Q: What does r²SCAN give for a (100) slab of BaMg$_2$AuAg in I4mm, No. 107 (slab thickness = 6.7 Å)?
A: The specific surface energy is 0.7 J m-2.

Q: What does GGA-PBEsol give for KMgSbBr$_5$Cl in P1, No. 1?
A: The average volume per atom is 33 Å3/atom.

Task: estimate the r²SCAN result for a neutral magnesium vacancy (VMg) (10-fold site) in Mg$_2$RhIn$_3$ in Pmma, No. 51 (simulation box of 24 atoms).
Answer: average outward relaxation of the first-neighbor shell around the defect -0.092 Å and largest atomic shift in the host crystal 0.194 Å

Q: What does PBEsol+D3(BJ) give for the (11-20) surface of Cd3Hg2SeTe4 in R3m (6.8 Å film) (remark: doubtful: it includes the strain energy of another functional's geometry)?
A: The specific surface energy is 0.5 J m-2.

Experimentally, bulk HfZr2 (phase not stated) has a band gap of 0 eV (a metal, no gap).
Q: What does GAM give for the (001) surface of HfZr2 in Cmcm (12.7 Å film)?
A: The calculated bandgap energy is 0.0 eV.

Q: What does r²SCAN give for a neutral Zn-on-Ge antisite (Zn_Ge) in Cu2ZnGeS2Te2 in Fmm2, no. 42 (supercell of 32 atoms)?
A: The average outward relaxation of the first-neighbor shell around the defect is 0.015 Å and the largest atomic shift in the host crystal is 0.139 Å.

Q: What does HISS give for a neutral aluminum vacancy (VAl) (13-fold site) in Rh$_3$Al$_4$ in R$\bar{3}$m, No. 166 (simulation box of 28 atoms)?
A: The electronic density of states near the Fermi level (within about 0.4 eV) is 0.351 states/eV per atom.

Task: estimate the HSE result for tantalum-site antimony (SbTa) (next to 6 C) in TaNbCN in P3m1, No. 156 (substitution level 1/12).
Answer: electronic density of states near the Fermi level (within about 0.4 eV) 0.284 states/eV per atom

Q: What does r²SCAN give for Ag substituting for Ru in RuB in P-6m2 (1 in 18)?
A: The cell parameter a is 2.884 Å, the c lattice constant is 2.829 Å, the mean dopant–neighbour distance over the 6 closest atoms is 2.310 Å and the relative variation of the volume per atom is 1.341 %.

Q: What does GGA-PBEsol give for a (100) slab of SrCu$_2$SiS$_4$ in I$\bar{4}$2m, No. 121 (slab thickness = 15.3 Å)?
A: The electron affinity (EA) is 3.4 eV.

Task: estimate the r²SCAN result for a neutral arsenic antisite on the aluminum site (AsAl) in GaAl$_2$BAs$_4$ in Pmm2, No. 25 (64-atom supercell, referenced to the pure elements).
Answer: formation energy 2.9 eV

Task: estimate the r²SCAN result for a (10$\bar{1}$1) slab of Fe$_3$GaAl in R$\bar{3}$m, No. 166 (slab thickness = 12.5 Å).
Answer: electronic density of states near the Fermi level (within about 0.2 eV) 0.491 states/eV per atom, spin polarization P close to the Fermi level -9.17 % and highest spin moment of any atom 2.722 μ_B

Task: estimate the r²SCAN+SOC result for the (10-10) surface of Zr3Rh2AuAl3 in P-62m (18.8 Å film).
Answer: electronic density of states near the Fermi level (within about 0.2 eV) 0.497 states/eV per atom

Task: estimate the GGA-PBEsol result for a (110) slab of MgTaIrZn in F$\bar{4}$3m, No. 216 (slab thickness = 13.3 Å).
Answer: specific surface energy 1.9 J m-2

Q: What does r²SCAN+D3(BJ) give for a nanosheet of ScBi$_4$SbTe$_9$ in Cm, No. 8 (1L) (remark: doubtful)?
A: The ionisation energy is 5.6 eV.

Task: estimate the HSE12s result for Sc$_5$GeSeS$_4$ in C2/m, No. 12.
Answer: electronic density of states near the Fermi level (within about 0.4 eV) 0.178 states/eV per atom and energy relative to the composition-weighted average of Sc$_5$GeSe$_5$ and Sc$_5$GeS$_5$ in their C2/m forms 0.565 meV per atom

Q: What does optB88-vdW give for a neutral calcium vacancy (VCa) in Na$_3$Ca$_3$InP$_4$ in P6$_3$mc, No. 186 (simulation box of 44 atoms)?
A: The calculated largest gap near E$_F$ is 0.995 eV and the calculated energy gap between occupied and unoccupied states is 0.000 eV.

Q: What does PET-OMat-S (machine-learned potential) give for Pd$_2$Cd$_5$In in P3m1, No. 156?
A: The K$_0$ is 74 GPa.

Task: estimate the WC result for a (001) slab of Pb$_3$SeTe$_2$ in Immm, No. 71 (slab thickness = 13.4 Å).
Answer: calculated bandgap energy 0.4 eV

Q: What does MS1 give for the (100) surface of SrAu2Sn2 in P21/m (9.5 Å film) (remark: doubtful: it includes the strain energy of another functional's geometry)?
A: The specific surface energy is 0.7 J m-2.

Task: estimate the PET-OMat-S (machine-learned potential) result for SrCo$_2$GeN in Cmcm, No. 63.
Answer: K$_0$ 114 GPa

Q: What does r²SCAN give for a (0001) slab of NiSn$_3$ in P6$_3$/m, No. 176 (slab thickness = 5.9 Å) (remark: doubtful)?
A: The electronic density of states near the Fermi level (within about 0.2 eV) is 0.547 states/eV per atom.

Task: estimate the GAM result for Sn substituting for Al (site 2 of 2) in In3AlN4 in P3m1 (25% Sn) (remark: doubtful).
Answer: total spin magnetic moment of the cell 0.110 μ_B and highest spin moment of any atom 0.031 μ_B

Task: estimate the PET-OMat-S (machine-learned potential) result for MoFe$_2$Pt$_3$ in P4/mmm, No. 123 (remark: without LO-TO splitting).
Answer: highest-frequency Γ mode without LO–TO splitting 240 cm-1

Task: estimate the GGA-PBEsol result for a neutral Al vacancy in NbRuNiAl in I-4m2 (32-atom cell).
Answer: electronic density of states near the Fermi level (within about 0.4 eV) 0.641 states/eV per atom

Q: What does HSE give for zinc-site gallium (GaZn) in Cu$_7$Zn in Fm$\bar{3}$m, No. 225 (substitution level 1/4)?
A: The electronic density of states near the Fermi level (within about 0.4 eV) is 0.221 states/eV per atom.

Q: What does rev-vdW-DF2 give for Cl substituting for S in W2SSeTe2 in P3m1 (1 in 4)?
A: The calculated largest gap near E$_F$ is 0.298 eV and the calculated energy gap between occupied and unoccupied states is 0.000 eV.

Task: estimate the r²SCAN+SOC result for a (110) slab of RhBi$_4$ in P4/nbm, No. 125 (slab thickness = 6.6 Å) (remark: doubtful: it includes the strain energy of another functional's geometry).
Answer: specific surface energy 0.4 J m-2

Q: What does rVV10 give for sulfur-site antimony (SbS) (site 2 of 5) in Sn$_2$Pt$_2$S$_5$Se$_3$ in Pm, No. 6 (substitution level 1/10)?
A: The ΔE$_{sub}$ is 1.4 eV.

Q: What does r²SCAN give for a (110) film of Sc2RuSn (about 9 Å thick (on the ordered crystal's own axes))?
A: The electronic density of states near the Fermi level (within about 0.2 eV) is 0.749 states/eV per atom.

Task: estimate the rMS-RPBEl result for a sheet of LaBrI2 in Cmcm (1 layer).
Answer: ionisation energy 6.2 eV

Task: estimate the rVV10 result for a neutral Cl vacancy (site 2 of 3) in HMnCl3 in P-1 (30-atom cell, from the pure elements) (remark: not the ground state; doubtful: this method may have relaxed the cell to another structure than the given one).
Answer: formation energy 3.6 eV